First-principles data

Compound, Symmetry, Method, net magnetic moment μ [μB/atom]
hafnium oxysulfide (HfOS), "P213, No. 198", DFT-r2SCAN, 0.00